First-principles data

| Formula | Symmetry | Case | Theory | Maximum long-time d-shell magnetic moment in the paramagnetic phase [μB] | Maximum short-time (τ = 0) d-shell moment [μB] |
|---|---|---|---|---|---|
| cubic Cr2NiS4 | Fd-3m | neutral Ni interstitial (Ni_i), supercell of 28 atoms | PBEsol+DMFT | 2.931 | 3.207 |
| cubic Fe11Si5 | Pm-3m | In substituting for Si (In_Si) (site 3 of 3), 1 in every 10 substituted | PBEsol+DMFT | 2.372 | 2.625 |